DFT results

With DFT (PBEsol), we obtain for Ti2SiC (No. 123) a Debye temperature derived from elastic moduli of 614.0 K.
Calculations on Mo3Nb2 (No. 166) (pressure: 4 GPa) with DFT (PBEsol) yield a volume per atom of 15.9 Å³ per atom.